Simulation summary

With PBEsol on HSE06 geometries, we obtain for Zn incorporated on the La sublattice in hexagonal lanthanum sesquioxide (charge -2, spin 1/2, about Cs symmetry, nucleus: La with 7 O at 2.34 to 2.76 Å, 6.16 Å from the atom with the most spin) (remark: this charge is never the stable one; the isotropic part lacks core polarization) a ¹³⁹La Fermi contact hyperfine coupling of 33.7 MHz and an anisotropic ¹³⁹La hyperfine coupling constant b (A∥ = a + 2b) of 0.18 MHz.